DFT results

Within rev-vdW-DF2, *CHNC(CH3)NC + *O → *CNC(CH3)NC + *OH on Rh(111) is found to have a TS C···H distance (bond cleavage) of 1.46 Å, a length of the forming H-O bond in the transition state of 1.17 Å, an abs(ν_imag) at the TS, rigid slab of 1317 cm^-1, a transition-state net Bader charge of the adsorbate of -1.13 e and a zero-point energy correction to the forward activation energy of -0.16 eV.

the reaction CH2CH(O)CHC* + O* → CHCH(O)CHC* + OH* on Ir(111) was studied in rev-vdW-DF2 (remark: a much lower path may exist), where its TS C···H distance (bond cleavage) equals 1.32 Å, its length of the forming H-O bond in the transition state equals 1.26 Å, its abs(ν_imag) at the TS, rigid slab equals 1286 cm^-1, its transition-state net Bader charge of the adsorbate equals -1.27 e and its zero-point energy correction to the forward activation energy equals -0.16 eV.

CH2C(O)CHCHC(CC)CC(a) → CH2C(O)CHCC(CC)CC(a) + H(a) on the Ru(10-11) facet was studied in rev-vdW-DF2, where its TS C···H distance (bond cleavage) equals 1.61 Å, its abs(ν_imag) at the TS, rigid slab equals 889 cm^-1, its transition-state net Bader charge of the adsorbate equals -2.17 e and its zero-point energy correction to the forward activation energy equals -0.16 eV.

the reaction of adsorbed Cp with adsorbed atomic O to form adsorbed cyclo[CCHCHCHCH] and adsorbed OH on Mo(321) was studied in rev-vdW-DF2, where its TS C···H distance (bond cleavage) equals 1.55 Å, its length of the forming H-O bond in the transition state equals 1.20 Å, its abs(ν_imag) at the TS, rigid slab equals 1367 cm^-1, its transition-state net Bader charge of the adsorbate equals -1.43 e and its zero-point energy correction to the forward activation energy equals -0.12 eV.

Within rev-vdW-DF2, *CH3CCH2 + *O → *CH3CCH + *OH on W(110) (remark: a lower path, on which other bonds change too, may exist) is found to have a TS C···H distance (bond cleavage) of 1.47 Å, a length of the forming H-O bond in the transition state of 1.25 Å, an abs(ν_imag) at the TS, rigid slab of 1473 cm^-1, a transition-state net Bader charge of the adsorbate of -1.92 e and a zero-point energy correction to the forward activation energy of -0.11 eV.

the surface reaction CH3O_ads → HCHO_ads + H_ads on CoSi2(110), Co/Si termination was studied in rev-vdW-DF2 (remark: the barrier may be too low, as DFT didn't follow the whole path), where its TS C···H distance (bond cleavage) equals 1.69 Å, its abs(ν_imag) at the TS, rigid slab equals 405 cm^-1, its transition-state net Bader charge of the adsorbate equals -1.17 e and its zero-point energy correction to the forward activation energy equals -0.15 eV.

the surface reaction CH3CH2CH2CH_ads → CH3CH2CH2C_ads + H_ads on IrAl(110), Al/Ir termination was studied in rev-vdW-DF2, where its TS C···H distance (bond cleavage) equals 1.42 Å, its abs(ν_imag) at the TS, rigid slab equals 274 cm^-1, its transition-state net Bader charge of the adsorbate equals -0.76 e and its zero-point energy correction to the forward activation energy equals -0.13 eV.

Within rev-vdW-DF2, the dissociation step CH3C(CH2)CH2(ad) → C(CH2)3(ad) + H(ad) on the Cu(111) facet (tmm: trimethylenemethane) is found to have a TS C···H distance (bond cleavage) of 1.66 Å, an abs(ν_imag) at the TS, rigid slab of 985 cm^-1, a transition-state net Bader charge of the adsorbate of -0.41 e and a zero-point energy correction to the forward activation energy of -0.17 eV.

Within rev-vdW-DF2, the surface reaction CH3CH2CH2CH2_ads → CH3CH2CH2CH_ads + H_ads on RhAl(110), Al/Rh termination is found to have a TS C···H distance (bond cleavage) of 1.69 Å, an abs(ν_imag) at the TS, rigid slab of 708 cm^-1, a transition-state net Bader charge of the adsorbate of -0.41 e and a zero-point energy correction to the forward activation energy of -0.12 eV.

Within rev-vdW-DF2, the reaction CH3CHCH2* → CH3CHCH* + H* on Si-terminated C54-TiSi2(111) is found to have a TS C···H distance (bond cleavage) of 1.67 Å, an abs(ν_imag) at the TS, rigid slab of 920 cm^-1, a transition-state net Bader charge of the adsorbate of -1.41 e and a zero-point energy correction to the forward activation energy of -0.16 eV.

CH3CH2CO(a) → CH3CHCO(a) + H(a) on the Co(0001) facet was studied in rev-vdW-DF2, where its TS C···H distance (bond cleavage) equals 1.53 Å, its abs(ν_imag) at the TS, rigid slab equals 884 cm^-1, its transition-state net Bader charge of the adsorbate equals -0.68 e and its zero-point energy correction to the forward activation energy equals -0.16 eV.

Within rev-vdW-DF2, the reaction CH2CHC* → CHCHC* + H* on Co/Si-terminated CoSi(100) (remark: the saddle is mainly another motion than the bond's breaking) is found to have a TS C···H distance (bond cleavage) of 2.00 Å, an abs(ν_imag) at the TS, rigid slab of 251 cm^-1, a transition-state net Bader charge of the adsorbate of -1.88 e and a zero-point energy correction to the forward activation energy of -0.16 eV.

Within rev-vdW-DF2, CH* → C* + H* on the Si-terminated (110) surface of Mo5Si3 is found to have a TS C···H distance (bond cleavage) of 1.70 Å, an abs(ν_imag) at the TS, rigid slab of 960 cm^-1, a transition-state net Bader charge of the adsorbate of -1.51 e and a zero-point energy correction to the forward activation energy of -0.12 eV.

Within rev-vdW-DF2, CH3C(CH)CH2* → CH3C(C)CH2* + H* on the Al-terminated RuAl(100) surface is found to have a TS C···H distance (bond cleavage) of 1.74 Å, an abs(ν_imag) at the TS, rigid slab of 736 cm^-1, a transition-state net Bader charge of the adsorbate of -2.70 e and a zero-point energy correction to the forward activation energy of -0.16 eV.